Calculations on Co8MnAl3Ga4 (space group Pm-3m) with HSEsol (remark: doubtful: it includes the strain energy of another functional's geometry) yield a mixing enthalpy with respect to Fm3̄m Co₂MnGa and Fm3̄m Co₂AlGa of -17.85 meV/atom.